Calculated properties

| Formula | Symmetry | Theory | Maximum longitudinal piezoelectric stress coefficient [C/m²] | Maximum longitudinal piezoelectric strain constant [pC/N] | Largest piezoelectric shear constant d [pC/N] | Magnitude of the hydrostatic piezoelectric coefficient dh [pC/N] | max. longitudinal piezo voltage constant g [mV m/N] | max. coupling kt² [%] |
|---|---|---|---|---|---|---|---|---|
| BaHgSe2 | Pmc21, No. 26 | r²SCAN+rVV10 and r²SCAN | 0.42 | 11.9 | 23.6 | 4.4 | 84.7 | 2.3 |